Compound; Symmetry; System; Functional; Remark; Result
CsLiGeF6; P312; -3% biaxial strain in the (0001) plane; DFT (r2SCAN); -; "energy relative to the unstrained cell 5.469 meV/atom; mean in-plane stress, positive in tension -1.849 GPa"
Mg2ScAg; P4mm; -; WC; doubtful: it includes the strain energy of another functional's geometry; formation energy -0.16 eV/atom